{"compound": "NiSi", "space_group": "#62", "system": "bound He–vacancy pair, with the vacancy on the Ni site,, He coordinated by 6 Si and 4 Ni, vacancy formation energy included, He referenced to He gas and removed Ni to elemental Ni", "method": "PBEsol on rescaled r2SCAN geometries", "remark": "not checked against measurements", "energy of solution ΔE_sol (ZPE not included) [eV]": 4.14, "solution energy including r2SCAN zero-point energy [eV]": 4.25}
{"compound": "amorphous Al3O3N", "system": "one He atom, at one cell's lowest site, centred 2.26 Å from the nearest atom of the undisturbed glass, closest contact He to O 2.33 Å", "method": "r2SCAN+rVV10", "remark": "not checked against measurements; a learned potential made the glass", "incorporation energy E_inc (free-gas reference, negative means bound) [eV]": 0.47, "vibrational zero-point contribution to the solution energy E_sol [eV]": 0.07}